WSi2P4 (P63/mmc), gap: HSE06, wavelength: 589, thickness: 500
functional: r²SCAN with spin-orbit coupling, by independent particles and with the shift to HSE06's gap, at long wavelengths
index of refraction n(λ → ∞) at the independent-particle level with spin-orbit effects: 3.79
independent-particle birefringence in the long-wavelength limit including SOC: 0.788

Nb3SbS6 (Cm)
functional: HSE06 with spin-orbit coupling
Eg (HSE06+SOC): 0.44 eV
VB-edge spin splitting Δv from HSE06: 4 meV
conduction-band-edge spin splitting calculated with HSE06: 156 meV
HSE06 VBM valley splitting: 0.000 meV
offset of the smallest direct gap above the band gap from the HSE06 hybrid functional with spin-orbit interaction: 0.20 eV

LiCu2NbS4 (P-42m), temperature: 300
functional: Boltzmann equation in r²SCAN
average lattice thermal conductivity at 300 K from the Boltzmann transport equation with r2SCAN: 4.82 W/(m·K)
r2SCAN phonon thermal conductivity κph in the direction of poorest heat conduction at 300 K: 2.02 W/(m·K)
κL,max/κL,min (r2SCAN, 300 K): 3.1
r2SCAN average phonon linewidth-to-frequency ratio at 300 K: 3.4 %
Wigner coherence term as a fraction of the total lattice thermal conductivity at 300 K (r2SCAN, Boltzmann transport): 3 %

beta-magnesium arsenide (P-3m1), start: r²SCAN
functional: GW (G₀W₀@r²SCAN)
calculated Eg: 1.97 eV
lab value: Mg3As2 (cubic, Ia-3): band gap = 2.6 eV